Simulation summary

According to r²SCAN+rVV10, pseudomorphic Ti on bare WC(0001), ending in W (1 monolayer) has a work function of 4.05 eV, a shortest distance from the first layer to substrate W of 2.72 Å, a Bader charge per atom of the first layer of 0.45 e, a magnitude of the top layer's Hirshfeld spin moment per atom of 1.25 μB and a top layer's d-band centre relative to the Fermi level of 1.34 eV.